DFT results

## magnesium monoxide (MgO), (110) surface, 7.5 Å thick
GGA-PBEsol results
remark: doubtful: it includes the strain energy of another functional's geometry
surface energy: 2.56 J/m²
measured: MgO (Fm-3m): mean surface energy 1.04 J/m² (total surface energy, extrapolated to 0 K, heat of solution)

## NaLiH4O2Cl2 (#63)
r²SCAN results
remark: doubtful
hole mass (harmonic mean over directions): 2.087 m_e

## ordered Mg0.5Zn0.5O (#8), neutral missing oxygen atom (VO) (next to 1 Mg and 3 Zn), +3% biaxial strain in the (11-20) plane, 32-atom supercell
GGA-PBEsol results
mean outward shift of the defect site's first shell of neighbours: 0.029 Å
largest shift of a host atom: 0.822 Å

## IrCoNiSi6 (#107)
GGA-PBEsol results
formation energy: -0.55 eV per atom

## Mo2WSn6 (#21)
r²SCAN results
energy of mixing from MoSn2 and WSn2 in the P6222 structure: -2.926 meV/atom

## Au5CuSn6 (#164)
PET-OMAD-S (machine-learned potential) results
shear modulus (Hill average): 25.78 GPa
Young's modulus (Hill average): 70.26 GPa
elastic constant C11: 110.5 GPa
elastic constant C12: 73.77 GPa
elastic constant C13: 62.51 GPa
elastic constant C33: 153.0 GPa

## SiS2O6 (P21/c)
GGA-PBE results
remark: doubtful
hole mass (harmonic mean over directions): 4.297 m_e

## AuGe2(311) surface (#225), 5.6 Å thick
GGA-PBEsol results
surface energy: 0.74 J/m²

## CdHg4Se4Te (#44)
r²SCAN results
remark: doubtful: it includes the strain energy of another functional's geometry
formation energy: -0.32 eV per atom

## hcp yttrium(11-20) surface (#194), 7.2 Å thick
DFT-LDA results
remark: doubtful: it includes the strain energy of another functional's geometry
surface energy: 1.16 J/m²

## Li2TaNbO6 (#38)
GGA-PBE results
lattice constant a: 5.674 Å
lattice constant b: 6.635 Å
lattice constant c: 7.633 Å

## TiMo3CN3 (#156), neutral missing nitrogen atom (VN) (site 2 of 3), 32 atoms/cell
GGA-PBEsol results
density of states within about 0.4 eV of the Fermi level: 0.386 states/eV per atom

## Ge4H, two-dimensional structure
MS2 results
electron affinity: 4.14 eV

## InGa3As2Sb2(11-20) surface (#156), 10.7 Å thick
r²SCAN+D3(BJ) results
remark: doubtful: it includes the strain energy of another functional's geometry
surface energy: 0.49 J/m²

## SnBi2Se2S (#44)
GGA-PBEsol results
density of states within about 0.4 eV of the Fermi level: 0.460 states/eV per atom

## SnGe2SeTe2 (P3m1), S substituting for Te (3-fold site), 1 in 8
GGA-PBE results
substitution energy: -0.16 eV

## ordered In0.6Ga0.4Sb (#8), zinc on the gallium site (ZnGa) (site 1 of 2), 1 out of 6
rev-vdW-DF2 results
calculated gap between filled and empty levels: 0.000 eV

## Nb2Mo2SSe7 (P3m1), neutral Se vacancy (site 4 of 7), 36-atom cell
rev-vdW-DF2 results
mean outward shift of the defect site's first shell of neighbours: 0.163 Å
largest shift of a host atom: 0.341 Å

## InScNP (#160)
GGA-PBEsol results
lattice constant a: 3.762 Å
lattice constant c: 18.83 Å
density: 4.421 g/cm³
mean distance to the nearest neighbour: 2.261 Å
shortest distance between two atoms: 2.193 Å

## NbAsP (#12), neutral niobium antisite on the phosphorus site (NbP), 36-atom supercell, elemental reference states
PET-OMAD-S (machine-learned potential) results
formation energy: 1.82 eV

## Cu3Al2 (C2/m), (001) surface, 4.2 Å film
PBE+D3(BJ) results
density of states within about 0.2 eV of the Fermi level: 0.455 states/eV per atom

## ZrSnS2Se2 (#10), two-dimensional structure, layer count 1
r²SCAN+rVV10+SOC results
ionization potential: 6.43 eV

## Fe3NiP2(100) surface (#31), 7.0 Å thick
GGA-PBEsol results
density of states within about 0.2 eV of the Fermi level: 0.855 states/eV per atom
spin polarisation near the Fermi level: -36.27 %
largest spin moment on one atom: 2.341 μB

## RuIrBr6 (P-31m), neutral Ir interstitial, 24-atom cell
r²SCAN+D3(BJ) results
largest shift of a host atom: 0.128 Å